Computed values

DFT-HSE06 gives V<sub>6</sub>WFe (space group Amm2) ((001) in-plane biaxial strain of +0.5%) an electronic density of states near the Fermi level (within about 0.2 eV) of 0.717 states/eV per atom, a strain energy of 0.663 meV per atom and a direction-averaged in-plane stress σ<sub>ip</sub> (positive for tension) of 1.474 GPa. DFT-r2SCAN gives YSc2GaC (space group P4/mmm) (on the lattice of YSc2AlC) a c<sub>33</sub> of 210.8 GPa, a c<sub>44</sub> of 69.04 GPa, a Poisson's ratio (Voigt–Reuss–Hill average) of 0.160, a polycrystalline P-wave velocity of 6.716 km/s, a polycrystalline shear wave velocity of 4.273 km/s and a Debye temperature derived from elastic moduli of 515.7 K.